Simulation summary

Calculations on the gas-phase silylation reaction Rh(CH2CHCH2)3 + Si2Cl6 → Rh(CH2CHCH2)2(SiCl3) + SiCl3CH2CHCH2 with ωB97M-V//ωB97X-D3(BJ) (remark: not checked against measurements; part of the path wasn't followed, so the barrier may be higher) yield an activation enthalpy at 298 K (from separated reactants, singlet path) of 106.9 kJ/mol.